Computed values

| compound | space group | system | functional | remark | net spin moment of the cell [μB] |
|---|---|---|---|---|---|
| IrCoCuAl3 | P4mm | neutral Cu vacancy, 24-atom cell | LAK | doubtful | 2.625 |